Computed values

* orthorhombic-I HfO$_{2}$, oxygen vacancy migration, ion charge: -2, path: the easiest that leads in all three directions: r2SCAN on a learned potential's paths migration barrier E$_{m}$ for 3D percolation 0.64 eV